Computed values

Compound; Space group; Theory; Result
TlNi(BO3)2; R-3; r2SCAN+U shifted to the HSE06 gap; "refractive index at 589 nm (across c) 3.13; refractive index at 589 nm (along c) 2.44"
NaH3As2O7; C2/m, no. 12; r2SCAN shifted to the HSE06 gap; "refractive index at 589 nm (along b) 1.64; refractive index at 589 nm (perpendicular to the ab plane) 1.64; refractive index at 589 nm (along a) 1.66"
Pb2GeI6; R-3m, no. 166; r2SCAN+rVV10 shifted to the HSE06 gap; "refractive index at 589 nm (across c) 2.82; refractive index at 589 nm (along c) 2.74"
Rb3OsO4(OH)2; P21/m, no. 11; r2SCAN shifted to the HSE06 gap; "refractive index at 589 nm (at 8° from a) 1.85; refractive index at 589 nm (nearly perpendicular to the ab plane) 2.05; refractive index at 589 nm (along b) 2.09"
C18H14ClNO4; P-1, no. 2; r2SCAN+rVV10 shifted to the HSE06 gap; "refractive index at 589 nm (at 53° from b) 1.64; refractive index at 589 nm (at 38° from b) 1.87; refractive index at 589 nm (at 34° from a) 1.89"
Cs2V4O9; P42/m, no. 84; r2SCAN+U shifted to the HSE06 gap; "refractive index at 589 nm (across c) 1.86; refractive index at 589 nm (along c) 2.00"
Ag8GeS6; Pna21; r2SCAN shifted to the HSE06 gap; "refractive index at 589 nm (along a) 3.02; refractive index at 589 nm (along b) 3.05; refractive index at 589 nm (along c) 3.00"
Cs3O(NO2); I4cm, no. 108; r2SCAN shifted to the HSE06 gap; "refractive index at 589 nm (across c) 1.58; refractive index at 589 nm (along c) 1.55"
Ba3Ag2Te4; C2/m, no. 12; r2SCAN+rVV10 shifted to the HSE06 gap; "refractive index at 589 nm (at 20° from c) 2.91; refractive index at 589 nm (along b) 2.99; refractive index at 589 nm (at 14° from a) 3.05"
YCuSnS3; P21/m; r2SCAN shifted to the HSE06 gap; "refractive index at 589 nm (along b) 3.05; refractive index at 589 nm (along a) 3.07; refractive index at 589 nm (perpendicular to the ab plane) 3.12"
C16H8O8Th; C2/c, no. 15; r2SCAN+rVV10 shifted to the HSE06 gap; "refractive index at 589 nm (along b) 1.64; refractive index at 589 nm (nearly perpendicular to the bc plane) 1.78; refractive index at 589 nm (at 8° from c) 1.85"
Na3Y2UTe6; C2/m, no. 12; r2SCAN+rVV10 shifted to the HSE06 gap; "refractive index at 589 nm (at 36° from a) 2.49; refractive index at 589 nm (at 37° from b) 2.51; refractive index at 589 nm (nearly perpendicular to the ab plane) 2.51"
BaCoCm2S5; I4/mcm, no. 140; r2SCAN shifted to the HSE06 gap; "refractive index at 589 nm (across c) 2.79; refractive index at 589 nm (along c) 3.03"
Cs3Bi7Se12; Cm, no. 8; r2SCAN shifted to the HSE06 gap with spin–orbit coupling; "refractive index at 589 nm (at 3° from c) 4.14; refractive index at 589 nm (along b) 4.57; refractive index at 589 nm (nearly perpendicular to the bc plane) 4.57"
NaCuHg2F8; Cmmm, no. 65; r2SCAN shifted to the HSE06 gap; "refractive index at 589 nm (along a) 2.06; refractive index at 589 nm (along b) 2.01; refractive index at 589 nm (along c) 1.89"
ZnFeGe2O6; C2/c, no. 15; r2SCAN+U shifted to the HSE06 gap; "refractive index at 589 nm (at 39° from c) 1.95; refractive index at 589 nm (along b) 1.95; refractive index at 589 nm (at 51° from a) 1.99"
InIBr; C2; r2SCAN+rVV10 shifted to the HSE06 gap; "refractive index at 589 nm (along b) 2.23; refractive index at 589 nm (at 3° from a) 2.26; refractive index at 589 nm (nearly perpendicular to the ab plane) 2.26"
Ba2I3Br; C2/m; r2SCAN+rVV10 shifted to the HSE06 gap; "refractive index at 589 nm (at 21° from c) 1.89; refractive index at 589 nm (along b) 1.90; refractive index at 589 nm (at 44° from a) 1.91"
RbAgLaBr5; C2/c; r2SCAN+rVV10 shifted to the HSE06 gap; "refractive index at 589 nm (at 30° from c) 1.84; refractive index at 589 nm (at 48° from a) 1.87; refractive index at 589 nm (along b) 1.88"
AgZn2BO4; I-42m; r2SCAN shifted to the HSE06 gap; "refractive index at 589 nm (across c) 2.04; refractive index at 589 nm (along c) 2.00"
CuMgPtO4; Imma, no. 74; r2SCAN shifted to the HSE06 gap; "refractive index at 589 nm (along a) 2.27; refractive index at 589 nm (along b) 2.35; refractive index at 589 nm (along c) 2.23"
KTlAgF6; C2, no. 5; r2SCAN shifted to the HSE06 gap; "refractive index at 589 nm (at 35° from c) 1.46; refractive index at 589 nm (at 37° from a) 1.58; refractive index at 589 nm (along b) 1.61"
Cu3(PO4)F3; R3, no. 146; r2SCAN shifted to the HSE06 gap; "refractive index at 589 nm (across c) 1.67; refractive index at 589 nm (along c) 1.73"
BaBe2N2; I4/mcm, no. 140; r2SCAN shifted to the HSE06 gap; "refractive index at 589 nm (across c) 2.25; refractive index at 589 nm (along c) 2.37"
Sr4TiN4; P-1, no. 2; r2SCAN shifted to the HSE06 gap; "refractive index at 589 nm (at 27° from b) 2.56; refractive index at 589 nm (at 47° from c) 2.58; refractive index at 589 nm (at 40° from a) 2.71"
NaAgPbCl4; Imma; r2SCAN+rVV10 shifted to the HSE06 gap; "refractive index at 589 nm (along a) 1.91; refractive index at 589 nm (along b) 1.95; refractive index at 589 nm (along c) 1.93"
Na2YMnO4; C2/c, no. 15; r2SCAN+U shifted to the HSE06 gap; "refractive index at 589 nm (perpendicular to the ab plane) 1.81; refractive index at 589 nm (along b) 1.96; refractive index at 589 nm (along a) 2.01"
Hg2(H4TeO6)(H6TeO6)·2H2O; P-1, no. 2; r2SCAN+rVV10 shifted to the HSE06 gap; "refractive index at 589 nm (at 46° from a) 1.72; refractive index at 589 nm (at 45° from b) 1.75; refractive index at 589 nm (at 51° from a) 1.91"
ZnSnTeO6; P321, no. 150; r2SCAN shifted to the HSE06 gap; "refractive index at 589 nm (across c) 1.99; refractive index at 589 nm (along c) 1.95"
Y3SbO7; Cmcm, no. 63; r2SCAN shifted to the HSE06 gap; "refractive index at 589 nm (along a) 1.95; refractive index at 589 nm (along b) 1.95; refractive index at 589 nm (along c) 1.94"
KTl2TmF6; P21/c, no. 14; r2SCAN shifted to the HSE06 gap; "refractive index at 589 nm (along b) 1.67; refractive index at 589 nm (at 24° from c) 1.68; refractive index at 589 nm (at 10° from a) 1.69"
C10H9N3OS; P-1, no. 2; r2SCAN+rVV10 shifted to the HSE06 gap; "refractive index at 589 nm (at 23° from b) 1.55; refractive index at 589 nm (at 54° from c) 2.06; refractive index at 589 nm (at 39° from c) 2.19"